{"compound": "In6AlGaS8", "space_group": "Amm2", "system": "+2.4% biaxial strain in the (010) plane", "method": "r²SCAN", "theoretical direct band gap [eV]": 1.132}
{"compound": "Co3Cu", "space_group": "C2/m", "method": "MACE-MPA-0 (machine-learned potential)", "volume [Å3/atom]": 11.2}
{"compound": "Ag5PS4I2", "space_group": "Amm2", "method": "r²SCAN+D3(BJ)", "effective mass of electrons [m_0]": 0.23}
{"compound": "HgTe", "space_group": "F-43m", "system": "-0.8% uniaxial strain along [110]", "method": "PBE", "min. optical phonon freq. at Γ (imag. as negative) [cm^-1]": 96.93}
{"compound": "NbCrN", "space_group": "P4/nmm", "method": "PBE", "remark": "without LO-TO splitting", "highest-frequency Γ mode without LO–TO splitting [cm^-1]": 559}
{"compound": "CdSnO3", "space_group": "C2/m", "method": "PBEsol", "effective mass of electrons [m_0]": 0.12}
{"compound": "Sb2SSeTe", "space_group": "R3m", "system": "+1.5% biaxial strain in the (0001) plane", "method": "PBE0@PBE", "theoretical direct band gap [eV]": 0.976}
{"compound": "HgSiBi2", "space_group": "P3m1", "system": "at 6 GPa", "method": "PBE", "volume [Å3/atom]": 31.6}